compound & space group & system & method & result \\
\hline
B2NP & I-42d & -1.2% biaxial strain in the (001) plane & hybrid DFT (HSE06) & calculated VBM–CBM gap 3.31 eV \\
InAl2B2N5 & Imm2 & -3% uniaxial strain along [001] & hybrid DFT (HSE06) & distance from N to its farthest first-shell neighbor 2.079 Å; ⟨ε⊥⟩ 1.005 % \\
Cl6 In2 Na1 Y1 & R3, no. 146 & - & rev-vdW-DF2 & me* 0.81 m_0 \\
Ca2 Pd3 Si1 & R-3m, no. 166 & ε_biax = -1% in the (11-20) plane & DFT (r2SCAN) & out-of-plane strain ε⊥ for the (11-20) orientation 0.757 % \\
Cu1 Ge3 Sr1 & I4mm, no. 107 & - & DFT (r2SCAN) & atomic volume 20.0 A^3/atom \\
Au3 Cs1 Rb2 Sb2 & R-3m, no. 166 & - & PET-OMAD-S+D3(BJ) (machine-learned potential) & lowest zone-center optical phonon frequency (negative if imaginary) 39.00 cm⁻¹ \\
Pb1 S2 Zn1 & Pmn21, no. 31 & - & optPBE-vdW & atomic volume 25.7 A^3/atom \\
Hg2 Se3 Te1 Zn2 & Cm, no. 8 & ε_biax = +2.4% in the (001) plane & M06-SX & calculated Eg^dir 0.772 eV \\